First-principles data

Formula; Symmetry; Method; Result
monoclinic CeNbO4Cl; C2/m, no. 12; r2SCAN; "electron density-of-states effective mass 22 m_e; NC (300 K) 2.6e+21 per cm³; energy separation to the next conduction band 0.00 eV; hole effective mass mp* 2.2 m_e; hole density-of-states effective mass 8.7 m_e; effective density of states at the valence band edge at room temperature 6.4e+20 per cm³"
triclinic CaLaAgFeO6; P1, no. 1; r2SCAN+U; total magnetic moment per atom 0.00 μB per atom
trigonal LiTlThCl6; P-31c, no. 163; r2SCAN+rVV10; "average net Bader charge per Li atom 0.92 e; average net Bader charge per Tl atom 0.79 e; average net Bader charge per Th atom 2.62 e; average net Bader charge per Cl atom -0.72 e"
orthorhombic GaAlO3; Pna2_1, no. 33; r2SCAN; "Ga 4s orbital occupancy per atom 0.5; occupied Ga 4s band centre relative to the VBM -5.73 eV; Ga 4p orbital occupancy per atom 0.7; occupied Ga 4p band centre relative to the VBM -3.57 eV; Al 3p orbital occupancy per atom 0.6; occupied Al 3p band centre relative to the VBM -3.84 eV"